Q: What does hybrid DFT (HSE06) give for a N interstitial (N_i) in bixbyite In2O3 (charge +2, spin 1/2, about C1 symmetry, nucleus: In with 5 O at 2.11 to 2.16 Å, 3.28 Å from the atom with the most spin) (remark: the isotropic part lacks core polarization)?
A: The ¹¹⁵In hyperfine A-tensor eigenvalue with the smallest absolute value is 37.2 MHz, the intermediate-magnitude principal value of the ¹¹⁵In hyperfine tensor is 37.5 MHz and the A(¹¹⁵In) principal value (largest in magnitude) is 45.1 MHz.

Q: What does hybrid DFT (HSE06) give for the C–P complex (CP–PIn) in zinc-blende InP (charge 0, spin 1/2, about Cs symmetry, nucleus: In with 1 C at 2.32 Å and 3 P at 2.58 to 2.61 Å, 5.98 Å from the atom with the most spin) (remark: the isotropic part lacks core polarization)?
A: The ¹¹⁵In hyperfine A-tensor eigenvalue with the smallest absolute value is 310 MHz, the intermediate-magnitude principal value of the ¹¹⁵In hyperfine tensor is 314 MHz and the A(¹¹⁵In) principal value (largest in magnitude) is 338 MHz.